crystal  system  theory  remark  result
α-cristobalite SiO2(101) with 4.9 Si-H per nm²  reaction Si-H* + Ru(PhEt)(Et-chd) → Si-Ru(Et-chd)(PhEt·H)* (Ru(PhEt)(Et-chd) = (1-ethyl-1,4-cyclohexadiene)(ethylbenzene)ruthenium), 1.63 nm² cell  r2SCAN+rVV10  not checked against measurements; the path runs on past a lower product  reaction energy from the separated reactants to the adsorbed products, with the surface annealed 0.51 eV
distorted bare cubic TaN(100) surface  reaction Hf(NMe2)4 → Hf(NMe2)3* + NMe2* (Hf(NMe2)4 = tetrakis(dimethylamido)hafnium) at a full inhibitor layer of 3-hexyne (bound by hexyne → C6H9* + ½ H2; 3.2 per nm²), less one molecule per cell,, 1.54 nm² cell  rev-vdW-DF2//r2SCAN+rVV10  not checked against measurements; its electronic state is in doubt; the ideal slab's distortion is peculiar to this cell  reaction energy to the adsorbed products, relative to the separated reactants 0.16 eV